DFT results

With HSE06 ΔSCF, we obtain for an O atom (bonded to 2 Si at 1.64 to 1.65 Å with an angle of 139°; 2.1 Å from the defect's centre; 1.1 Å into the amorphous SiO2 from the interface) at a Si vacancy (charge -2; 0.7 Å into the 4H-SiC from the interface) in a stack of 4H-SiC(11-20)/SiO2 interface structure (remark: atoms' shifts narrowly missed their lab check; one small model of the interface; atoms move off their sites; not converged with the cell's size) a core-level O 1s binding-energy shift (relative to the mean line inside the amorphous SiO2 without the defect) of -1.46 eV.
With rev-vdW-DF2, we obtain for the reaction MoP(PF3)* → Mo(PF3)* + P* on Mo/N-terminated β-Mo2N(001) (remark: the saddle has no imaginary mode on a rigid slab; the barrier may be too low, as DFT didn't follow the whole path) a Mo-P distance in the transition state (breaking bond) of 3.30 Å, a net Bader charge on the adsorbate in the transition state of -0.87 e and a zero-point correction to the forward barrier of 0.00 eV.
Calculations on hydrolytic Si–N scission by the acid H3O⁺(aq) in a Si(OH)3-NHSiH3 cluster representing silicon nitride (no further explicit waters, etchant at 1 mol/L, associative path) with r2SCAN-D4/SMD//B3LYP-D4 (remark: this method missed its lab check; no saddle was found, so a constrained structure stands in for it; with so few waters the separated reactants lie too high, so the etchant seems too reactive) yield a Gibbs energy of the first transition state relative to the separated reactants (Si-O forms, 25 °C) of -25.7 kJ/mol.
With r2SCAN, we obtain for Ru [Fm-3m] (under uniaxial compression along [110], all other stress components relaxed) (remark: past the first instability in r2SCAN) a lowest phonon frequency (over a small supercell's wavevectors without the translations, negative if imaginary, at 8% compressive strain) of -1.12 THz and a lowest phonon frequency (over a small supercell's wavevectors without the translations, negative if imaginary, at 14% compressive strain) of -5.05 THz.
With ωB97X-D3(BJ), we obtain for gaseous MnCp(CO)2(PF3)⁺ (doublet, cation of: dicarbonyl(cyclopentadienyl)(trifluorophosphine)manganese) a Hirshfeld charge on the Mn atom of 0.06 e, a Hirshfeld charge on the cyclopentadienyl ligand of 0.39 e, a least positive Hirshfeld charge on one carbonyl ligand of 0.15 e, a most positive Hirshfeld charge on one carbonyl ligand of 0.16 e, a Hirshfeld charge on the trifluorophosphine ligand of 0.24 e and a Hirshfeld spin population on the Mn atom of 0.90.
Calculations on the recoil ejection of SiCl3 from the surface of α-quartz SiO2(0001) bearing 9.7 geminal silanols/nm² in which 9.7 OH/nm² were exchanged for Cl (SiCl3 launched as a whole with 15.58 eV along the outward normal, its Si having 1 bond to surface O and lying 1.94 Å below the outermost atom, 1.44 nm² surface cell, T = 0 K, single trajectory) with r2SCAN molecular dynamics yield a force pulling the SiCl3 back (at 218.84 fs) of -0.50 eV/Å, a force pulling the SiCl3 back (at 269.05 fs) of -0.15 eV/Å, a force pulling the SiCl3 back (at 317.05 fs) of -0.08 eV/Å, a force pulling the SiCl3 back (at 364.71 fs) of -0.04 eV/Å and a force pulling the SiCl3 back (at 409.71 fs) of -0.07 eV/Å.
Calculations on the reaction Si-H* + Ta(OEt)5 → Si-Ta(OEt)4* + EtOH (ligand exchange on a hydrogen-ended surface) on hydrogen-passivated Si(100)-2×1 surface with one H bonded to each dimer Si atom (computational cell spanning 1.18 nm^2) with r2SCAN+rVV10 (remark: crowded by its periodic images) yield a zero-point correction to the activation barrier (from the adsorbed state) of -0.05 eV and a zero-point correction to the transition-state energy (relative to the separated reactants) of -0.06 eV.
Calculations on the recoil ejection of Br from the surface of (001) face of monoclinic HfO2, reconstructed while bare and then modified by replacing O with 2 Br at 2.8 per nm² (one trajectory with 5.589 eV imparted along the outward normal to the topmost atom, Br, held to the surface by 1 Br-Hf bond, 1.06 nm² surface cell at 0 K) with r2SCAN molecular dynamics (remark: the fragment may still share charge with the slab where its flight was stopped) yield a kinetic energy of the Br along the normal (at 15.37 fs) of 4.70 eV, a kinetic energy of the Br along the normal (at 32.37 fs) of 3.52 eV, a kinetic energy of the Br along the normal (at 50.37 fs) of 2.63 eV, a kinetic energy of the Br along the normal (at 71.37 fs) of 1.93 eV, a kinetic energy of the Br along the normal (at 95.37 fs) of 1.41 eV and a kinetic energy of the Br along the normal (at 122.37 fs) of 1.12 eV.
With r2SCAN, we obtain for an ordered alloy formed by replacing 1 out of every 16 Cu atoms with Hf in Cu [Fm-3m] (Cu15Hf, no net charge, symmetry Im-3m, stretched along [110], other stresses zero) a transverse strain (perpendicular to the load and to [001], at 6% tensile strain) of 1.7 %, a transverse strain (perpendicular to the load and to [001], at 6.8% tensile strain) of 2.0 % and a transverse strain (perpendicular to the load and to [001], at 7.5% tensile strain) of 2.5 %.
Calculations on the reaction ScI* → Sc* + I* on Sc/Si-terminated ScSi(010) (axes c < a < b) with r2SCAN+rVV10//rev-vdW-DF2 (remark: the same calculation in rev-vdW-DF2 missed its lab check) yield an activation barrier from the adsorbed reactant of 0.74 eV.
Calculations on Cl on O's site next to Hf on Zr's site in monoclinic ZrO2 [P21/c] (charge +1, on the O site with 3 Zr at 2.05 to 2.16 Å, atom: Hf with 6 O at 2.03 to 2.32 Å and 1 Cl at 2.42 Å, part of the defect) with PBEsol ΔSCF on r2SCAN geometries (remark: such values missed their lab check, which had only other elements; the frozen core may make Hf's shifts 10 to 20% too large) yield a core-level Hf 4f binding-energy shift (relative to Hf on Zr's site at charge 0) of 0.23 eV.
With RPBE ΔSCF on r2SCAN+rVV10 geometries, we obtain for a Ti atom (in Br3Ti; bonded to 3 Br, and to 3 Ni and Si of the surface) of reacted TiBr4 (split into Br3Ti (on Ni and Si) and Br (on Si)) on bare NiSi(010), in the setting Pnma, whose b is the shortest axis (coverage 0.89 per nm²) (remark: not checked against measurements; the thin slab distorts; the surface is metastable, as it has a lower form; other products may be lower; less sure for a transition metal in a compound) a core-level Ti 2p3/2 binding-energy shift (relative to Ti bonded to 4 Br in gaseous TiBr4, after adding the adsorbate-free surface's work function) of -4.43 eV.
With rev-vdW-DF2 on r2SCAN+rVV10 geometries, we obtain for one Ne atom in glassy Zr2Al2O7 (at one cell's bottleneck, in a ring of 2 Al, 3 Zr and 5 O atoms, centred 1.5 Å from the nearest atom of the undisturbed glass, closest contact Ne to O 2.22 Å) (remark: not checked against measurements; a learned potential made the glass; bonds of the glass change) a barrier to permeation (highest point of the easiest path through the glass, relative to the free gas) of 3.56 eV and a barrier to diffusion (highest point of the easiest path through the glass, relative to the lowest site) of 2.41 eV.
Calculations on near-interfacial V_O defect with one Se atom added, a-SiO2 on a-InGaZnO4 (at a depth of 1.3 Å in amorphous InGaZnO4 from interface 1) with HSE06 (remark: one site in one model; the glass itself may hold the carrier; includes a wider rearrangement of the stack; an unsure charge correction; this method missed its lab check) yield a transition level above valence band of amorphous InGaZnO4 (+4/+2) of 1.97 eV and a transition level above valence band of amorphous InGaZnO4 (+4/0) of 2.01 eV.
With RPBE on r2SCAN geometries, we obtain for Bi on Cu's site in CuAl2 [I4/mcm] (remark: not checked against measurements) a solution energy (against bulk Bi and bulk Cu) of 3.05 eV.
With HSE06, we obtain for Ag on Si's site in β-Si3N4 [P63/m] (charge -1, spin 1, about Cs symmetry, nucleus: N with 2 Si at 1.69 Å and 1 Ag at 2.03 Å, 2.03 Å from the atom with the most spin) an isotropic ¹⁴N hyperfine coupling a of 24.1 MHz, an axial ¹⁴N hyperfine coupling b (A∥ = a + 2b) of 7.32 MHz, a quadrupole coupling eQVzz/h of ¹⁴N of -2.60 MHz, a field-gradient asymmetry η of 0.88, a net spin on the atom (in its Voronoi cell) of 0.359 electrons and a net s spin on the atom (in its PAW sphere) of 0.021 electrons.